First-principles data

compound & case & method & remark & transition level above valence band of 4H-SiC (+2/+1) [eV] & transition level above valence band of 4H-SiC (0/-1) [eV] & transition level above valence band of 4H-SiC (0/-2) [eV] & transition level above valence band of 4H-SiC (-1/-2) [eV] \\
\hline
P-substituted Si dangling bond back-bonded to two C and one N near the interface between nitrided SiO$_{2}$ and 4H-SiC(11-20) & 0.7 Å into the 4H-SiC from interface 2 & TASK & one site in one model; one charge is only metastable; the same calculation in HSE06 missed its lab check & -0.54 & 3.65 & 3.51 & 3.36 \\